Computed values

Calculations on a C atom (in C10H24MoN3; bonded to N and 3 C; one of 2 alike) of the adsorbed product of the step O-H* + Mo(NtBu)2(NMe2)2 → O-Mo(NtBu)2(NMe2)* + HNMe2 on α-cristobalite SiO2(101) with 4.9 Q³ silanols/nm² (adsorption density 0.61 nm⁻²) with HSE06 ΔSCF on r2SCAN+rVV10 geometries (remark: not checked against measurements; the product may have lower forms) yield a core-level C 1s binding-energy shift (relative to C bonded to N and 3 C in gaseous Mo(NtBu)2(NMe2)2) of 0.24 eV.